Within r2SCAN meta-GGA, orthorhombic Re3Ru in #44 (uniaxially strained by -3.6% along [001]) is found to have a mean density of states in a window of roughly ±0.2 eV centred on EF of 0.723 states/eV per atom, a Fermi-surface average of vF of 5.064 10⁵ m/s, a ΔE vs. the undeformed cell of 32.00 meV per atom and a uniaxial stress (tension positive) of -19.79 GPa.
Within r2SCAN meta-GGA, cubic Ni3Si in #221 ((110) in-plane biaxial strain of +2%) is found to have a mean density of states in a window of roughly ±0.2 eV centred on EF of 0.567 states/eV per atom, a Fermi-surface average of vF of 1.551 10⁵ m/s, a ΔE vs. the undeformed cell of 11.51 meV per atom and an average in-plane stress (tensile positive) of 8.634 GPa.
cubic TaAl3 in #225 was studied in HSE06 hybrid DFT, where its mean density of states in a window of roughly ±0.2 eV centred on EF equals 0.805 states/eV per atom and its Fermi-surface average of vF equals 4.439 10⁵ m/s.
Within DFT (PBEsol), cubic Au7Ge in #225 (remark: doubtful) is found to have a mean density of states in a window of roughly ±0.2 eV centred on EF of 0.315 states/eV per atom.
tetragonal VRuCoAl in #99 was studied in DFT (PBEsol), where its mean density of states in a window of roughly ±0.2 eV centred on EF equals 0.790 states/eV per atom, its Fermi-surface average of vF equals 1.801 10⁵ m/s, its spin polarization P close to the Fermi level equals 41.24 %, its G_Hill equals 110.0 GPa, its aggregate Young's modulus Y (VRH) equals 283.7 GPa and its second-order elastic constant C11 equals 342.4 GPa.
Within DFT (PBEsol), hexagonal LaGe3 in #194 (same cell size and shape as EuGe3) (remark: doubtful) is found to have a mean density of states in a window of roughly ±0.2 eV centred on EF of 0.364 states/eV per atom.
rhombohedral Mn6NO in #148 was studied in HSE06 hybrid DFT (remark: not the ground state; doubtful), where its mean density of states in a window of roughly ±0.2 eV centred on EF equals 0.736 states/eV per atom.
SrCd5Bi4 in P-3m1 (+1% uniaxial strain along [11-20]) was studied in HSE06 hybrid DFT, where its mean density of states in a window of roughly ±0.2 eV centred on EF equals 0.180 states/eV per atom.
tetragonal Np2Pt2Tl in #127 was studied in LDA (VWN) (remark: not the ground state), where its mean density of states in a window of roughly ±0.2 eV centred on EF equals 3.506 states/eV per atom, its spin polarization P close to the Fermi level equals 82.72 % and its largest local spin magnetic moment μ_spin equals 3.361 Bohr magnetons.
W3Ta2MoAl2 in Pm was studied in r2SCAN meta-GGA, where its mean density of states in a window of roughly ±0.2 eV centred on EF equals 0.493 states/eV per atom.
Within DFT (PBEsol), tetragonal Ta3Cd2 in #139 is found to have a mean density of states in a window of roughly ±0.2 eV centred on EF of 0.481 states/eV per atom.
Within r2SCAN meta-GGA, tetragonal Sc3CoIn2 in #123 (pressure: 10 GPa) is found to have a mean density of states in a window of roughly ±0.2 eV centred on EF of 0.378 states/eV per atom and a spin polarization P close to the Fermi level of -17.85 %.
Within r2SCAN+rVV10, monoclinic CoGe2 in #12 ((001) in-plane biaxial strain of +3%) is found to have a mean density of states in a window of roughly ±0.2 eV centred on EF of 0.522 states/eV per atom.
rhombohedral Pt2AuSn4 in #166 was studied in r2SCAN-L, where its mean density of states in a window of roughly ±0.2 eV centred on EF equals 0.331 states/eV per atom.
Within r2SCAN meta-GGA, rhombohedral Zr2GaB in #166 ((11-20) in-plane biaxial strain of +0.5%) is found to have a mean density of states in a window of roughly ±0.2 eV centred on EF of 0.440 states/eV per atom, a Fermi-surface average of vF of 4.911 10⁵ m/s, a ΔE vs. the undeformed cell of 0.577 meV per atom and an average in-plane stress (tensile positive) of 1.071 GPa.
rhombohedral BaBiSeS in #160 (same cell size and shape as CaBiSeS) was studied in HSE06 hybrid DFT, where its mean density of states in a window of roughly ±0.2 eV centred on EF equals 0.386 states/eV per atom and its Fermi-surface average of vF equals 5.391 10⁵ m/s.
Within WC, hexagonal CrS in #194 (ε_biax = +2.4% in the (0001) plane, all other strains zero) is found to have a mean density of states in a window of roughly ±0.2 eV centred on EF of 0.722 states/eV per atom, a Fermi-surface average of vF of 3.059 10⁵ m/s and a largest local spin magnetic moment μ_spin of 2.532 Bohr magnetons. As measured, unstrained CrS (monoclinic, C2/c) has an ordered moment of 3.4 μB (for Cr, neutron diffraction).
Ni5MgAs in P4/mmm was studied in DFT (PBEsol), where its mean density of states in a window of roughly ±0.2 eV centred on EF equals 0.930 states/eV per atom.
Within WC, orthorhombic FeRhPtNi in #47 is found to have a mean density of states in a window of roughly ±0.2 eV centred on EF of 0.843 states/eV per atom, a Fermi-surface average of vF of 3.311 10⁵ m/s, a spin polarization P close to the Fermi level of 9.87 % and a largest local spin magnetic moment μ_spin of 3.044 Bohr magnetons.
Within r2SCAN meta-GGA, SiC in P-4m2 is found to have a mean density of states in a window of roughly ±0.2 eV centred on EF of 0.232 states/eV per atom.
Within SCAN, Hf5Ir in Cmmm (at 4 GPa) is found to have a mean density of states in a window of roughly ±0.2 eV centred on EF of 1.154 states/eV per atom.
Within r2SCAN meta-GGA, trigonal Ti3MoAl2 in #164 (ε = +1.5% along [0001], all other strain components zero) (remark: doubtful: the average over energy may be far from the value at the Fermi level itself, and can even change the other way) is found to have a mean density of states in a window of roughly ±0.2 eV centred on EF of 0.410 states/eV per atom.
Within optB88-vdW, trigonal InGaSSe2 in #156 (same cell size and shape as InSbSSe2) is found to have a mean density of states in a window of roughly ±0.2 eV centred on EF of 0.237 states/eV per atom.
tetragonal Sc2FeAlC in #123 (pressure: 12 GPa) was studied in HSE06 hybrid DFT, where its mean density of states in a window of roughly ±0.2 eV centred on EF equals 0.293 states/eV per atom.